DFT results

r²SCAN run on La2 Pt1 Si3 (P6/mmm) finished: formation energy per atom = -1.10 eV atom⁻¹